When a (100) thin film of RuO₂ (about 11 Å thick, with Se for the outermost O) is calculated with GGA-PBEsol, the mean nearest-neighbour (NN) spacing is 1.984 Å, the geometric thickness (center to center of the outermost atoms) is 12.60 Å and the minimum distance d_min from a substitution site to any atom in the rest of the slab is 2.404 Å.
We ran GGA-PBEsol on a (112̄0)-oriented trigonal Si₂CGe surface in P3m1 (8.5 Å film) and found that its mean nearest-neighbour (NN) spacing is 2.009 Å, its geometric slab thickness excluding atomic radii is 8.334 Å and its shortest interatomic distance is 1.825 Å.
When a (112̄0)-oriented trigonal InGaAl₂N₄ surface in P3m1 (4.9 Å film) is calculated with GGA-PBE, the mean nearest-neighbour (NN) spacing is 1.891 Å, the geometric slab thickness excluding atomic radii is 3.697 Å and the shortest interatomic distance is 1.794 Å.
When a (110)-oriented orthorhombic FePtNi₂ surface in Pmmm (6.2 Å film) is calculated with LDA, the mean nearest-neighbour (NN) spacing is 2.455 Å, the geometric slab thickness excluding atomic radii is 4.227 Å and the shortest interatomic distance is 2.410 Å.
When a (010)-oriented baddeleyite-type NbNO surface in P2₁/c (5.0 Å film) is calculated with GGA-PBEsol, the mean nearest-neighbour (NN) spacing is 1.904 Å, the geometric slab thickness excluding atomic radii is 3.945 Å and the shortest interatomic distance is 1.851 Å.
When the (010) surface of HfZrSi2 in Pmc21 (15.9 Å film) is calculated with GGA-PBE, the mean nearest-neighbour (NN) spacing is 2.582 Å, the geometric slab thickness excluding atomic radii is 14.80 Å and the shortest interatomic distance is 2.426 Å.
We ran r²SCAN on a (110)-oriented zincblende TaC surface (6.8 Å film) and found that its mean nearest-neighbour (NN) spacing is 2.027 Å, its geometric slab thickness excluding atomic radii is 5.157 Å and its shortest interatomic distance is 2.006 Å.
We ran GGA-PBEsol on a sheet of Ge3H (with Cl for the outermost H) and found that its mean nearest-neighbour (NN) spacing is 2.303 Å, its geometric thickness (center to center of the outermost atoms) is 11.60 Å and its minimum distance d_min from a substitution site to any atom in the rest of the slab is 2.156 Å.
We ran GGA-PBEsol on a (001)-oriented tetragonal ordered Sc₀.₅In₀.₅N surface in I4₁/amd (9.1 Å film) and found that its mean nearest-neighbour (NN) spacing is 2.209 Å, its geometric slab thickness excluding atomic radii is 6.892 Å and its shortest interatomic distance is 2.114 Å.
We ran GGA-PBE on a (010) thin film of AgAl₃ (about 12 Å thick ({110} on the underlying cubic axes), with Co for the outermost Ag) and found that its mean nearest-neighbour (NN) spacing is 2.598 Å, its geometric thickness (center to center of the outermost atoms) is 9.720 Å and its minimum distance d_min from a substitution site to any atom in the rest of the slab is 2.267 Å.
We ran PBE+D3(BJ) on a two-dimensional structure of rhombohedral BiSbSe₂Te in R3̄m (2 layers) and found that its mean nearest-neighbour (NN) spacing is 2.903 Å, its geometric thickness (center to center of the outermost atoms) is 16.84 Å and its average interlayer distance d is 9.537 Å.
When a (111)-oriented cubic Co surface in Fm3̄m (10.2 Å film) is calculated with GGA-PBE, the mean nearest-neighbour (NN) spacing is 2.456 Å, the geometric slab thickness excluding atomic radii is 8.067 Å and the shortest interatomic distance is 2.446 Å.
When a (112̄0)-oriented wurtzite CdS surface in P6₃mc (4.1 Å film) is calculated with GGA-PBEsol, the mean nearest-neighbour (NN) spacing is 2.446 Å, the geometric slab thickness excluding atomic radii is 2.412 Å and the shortest interatomic distance is 2.446 Å.
We ran rev-vdW-DF2 on a sheet of SnPtSe4 in C2/m (2 layers) and found that its mean nearest-neighbour (NN) spacing is 2.569 Å, its geometric thickness (center to center of the outermost atoms) is 8.682 Å and its average interlayer distance d is 5.641 Å.
We ran GGA-PBE on the (010) surface of γ-TeO2 in P212121 (7.7 Å film) and found that its mean nearest-neighbour (NN) spacing is 1.890 Å, its geometric slab thickness excluding atomic radii is 6.843 Å and its shortest interatomic distance is 1.815 Å.
When the (100) surface of rutile-type ZrO2 in P42/mnm (4.9 Å film) is calculated with GGA-PBE, the mean nearest-neighbour (NN) spacing is 1.977 Å, the geometric slab thickness excluding atomic radii is 4.367 Å and the shortest interatomic distance is 1.968 Å.
We ran r²SCAN on a (100)-oriented tetragonal Sr₂GaTaO₆ surface in I4/m (5.5 Å film) and found that its mean nearest-neighbour (NN) spacing is 1.984 Å, its geometric slab thickness excluding atomic radii is 4.946 Å and its shortest interatomic distance is 1.800 Å.
When a (100)-oriented monoclinic Co₃Al₈ surface in C2/m (4.0 Å film) is calculated with LDA, the mean nearest-neighbour (NN) spacing is 2.353 Å, the geometric slab thickness excluding atomic radii is 2.905 Å and the shortest interatomic distance is 2.267 Å.
When a (010)-oriented monoclinic PtPdSi₂ surface in P2₁/m (7.1 Å film) is calculated with GGA-PBEsol, the mean nearest-neighbour (NN) spacing is 2.379 Å, the geometric slab thickness excluding atomic radii is 5.290 Å and the shortest interatomic distance is 2.339 Å.
We ran GGA-PBEsol on a (110)-oriented tetragonal ordered InP₀.₅As₀.₅ surface in I4̄2d (8.4 Å film) and found that its mean nearest-neighbour (NN) spacing is 2.548 Å, its geometric slab thickness excluding atomic radii is 6.929 Å and its shortest interatomic distance is 2.514 Å.
When a (010)-oriented monoclinic Si₂COS surface in Cc (6.2 Å film) is calculated with GGA-PBEsol, the mean nearest-neighbour (NN) spacing is 1.782 Å, the geometric slab thickness excluding atomic radii is 5.335 Å and the shortest interatomic distance is 1.629 Å.
We ran GGA-PBEsol on a (100)-oriented orthorhombic HfO₂ surface in Pca2₁ (5.2 Å film) and found that its mean nearest-neighbour (NN) spacing is 1.994 Å, its geometric slab thickness excluding atomic radii is 4.486 Å and its shortest interatomic distance is 1.988 Å.
We ran GGA-PBEsol on a (001)-oriented cubic Zn surface in Fm3̄m (9.6 Å film) and found that its mean nearest-neighbour (NN) spacing is 2.703 Å and its shortest interatomic distance is 2.703 Å.
We ran GGA-PBE on a (112̄0)-oriented rhombohedral GaAlO₃ surface in R3c (9.9 Å film) and found that its mean nearest-neighbour (NN) spacing is 1.869 Å, its geometric slab thickness excluding atomic radii is 9.439 Å and its shortest interatomic distance is 1.768 Å.
We ran GGA-PBEsol on the (110) surface of ZrPtSi in F-43m (6.4 Å film) and found that its mean nearest-neighbour (NN) spacing is 2.528 Å, its geometric slab thickness excluding atomic radii is 4.430 Å and its shortest interatomic distance is 2.447 Å.
When a (010)-oriented orthorhombic ordered WGe₀.₅Si₁.₅ surface in Amm2 (9.1 Å film) is calculated with GGA-PBEsol, the mean nearest-neighbour (NN) spacing is 2.533 Å, the geometric slab thickness excluding atomic radii is 7.357 Å and the shortest interatomic distance is 2.492 Å.
When the (11-20) surface of Ga3NPAs in P3m1 (7.5 Å film) is calculated with GGA-PBE, the mean nearest-neighbour (NN) spacing is 2.162 Å, the geometric slab thickness excluding atomic radii is 6.662 Å and the shortest interatomic distance is 1.890 Å.
When a (110)-oriented tetragonal ordered Sc₀.₆Ga₀.₄N surface in I4/mmm (8.8 Å film) is calculated with GGA-PBEsol, the mean nearest-neighbour (NN) spacing is 2.122 Å, the geometric slab thickness excluding atomic radii is 6.584 Å and the shortest interatomic distance is 2.063 Å.
When a (101̄0)-oriented hexagonal close-packed Ir surface (7.1 Å film) is calculated with GGA-PBE, the mean nearest-neighbour (NN) spacing is 2.650 Å, the geometric slab thickness excluding atomic radii is 5.206 Å and the shortest interatomic distance is 2.635 Å.
We ran GGA-PBE on a (100) thin film of LiBeAs (about 9 Å thick (on the ordered crystal's own axes), with In for the outermost Li) and found that its mean nearest-neighbour (NN) spacing is 2.440 Å, its geometric thickness (center to center of the outermost atoms) is 9.333 Å and its minimum distance d_min from a substitution site to any atom in the rest of the slab is 3.050 Å.
We ran r²SCAN+D3(BJ) on a two-dimensional structure of monoclinic ZrSnS₄ in P2/m (3 layers) and found that its mean nearest-neighbour (NN) spacing is 2.554 Å, its geometric thickness (center to center of the outermost atoms) is 14.77 Å and its average interlayer distance d is 5.925 Å.
When a (110)-oriented AuCu I surface (8.1 Å film) is calculated with GGA-PBE, the mean nearest-neighbour (NN) spacing is 2.705 Å, the geometric slab thickness excluding atomic radii is 6.071 Å and the shortest interatomic distance is 2.672 Å.